Computed values

We ran PBE on a 2D sheet of MoNbO$_4$ (remark: doubtful: it includes the strain energy of another functional's geometry) and found that its energy of mixing from MoO2 and NbO2 as such sheets is -2.652 meV/atom. When a 2D sheet of MoNb$_3$O$_8$ is calculated with MACE-MPA-0 (machine-learned potential) (remark: doubtful: the cell and its end members may not have kept one structure), the energy of mixing from MoO2 and NbO2 as such sheets is 25.80 meV/atom.